DFT results

| Compound | Space group | System | Theory | Result |
|---|---|---|---|---|
| B2 TiRu | - | niobium incorporated on the titanium sublattice (NbTi), on 1 of 16 sublattice sites | HSE06 | average DOS within approximately ±0.4 eV of the Fermi level 0.193 states/eV per atom |
| Ti3V2CN4 | I4mm, No. 107 | - | r2SCAN+D3(BJ)-ATM | average DOS within approximately ±0.4 eV of the Fermi level 0.486 states/eV per atom |
| Na2RuF6 | P-31m | neutral Ru-on-Na antisite, 27-atom cell | HSE06 | average DOS within approximately ±0.4 eV of the Fermi level 0.154 states/eV per atom; spin polarization P close to the Fermi level -100 %; net spin magnetic moment per cell 5 μB; maximum local spin moment 1.026 μB |
| θ-tantalum mononitride | P-6m2, No. 187 | hydrogen incorporated on the nitrogen sublattice (HN), on 1 of 18 sublattice sites | HISS | average DOS within approximately ±0.4 eV of the Fermi level 0.164 states/eV per atom |
| LaAl | Cmcm | Cd substituting for Al (10-fold site), 1 in 16 | HSE06 | average DOS within approximately ±0.4 eV of the Fermi level 0.480 states/eV per atom |
| Sr6PtBi2 | P-62m | Hf substituting for Sr (11-fold site), 1 in 18 | r2SCAN | average DOS within approximately ±0.4 eV of the Fermi level 0.564 states/eV per atom |
| PdNb2S6 | C2/m, No. 12 | phosphorus incorporated on the sulfur sublattice (PS) (site 1 of 3), on 1 of 18 sublattice sites | LDA | average DOS within approximately ±0.4 eV of the Fermi level 0.227 states/eV per atom |
| La3Al4Si6 | P-3m1 | - | rev-vdW-DF2 | average DOS within approximately ±0.4 eV of the Fermi level 0.329 states/eV per atom |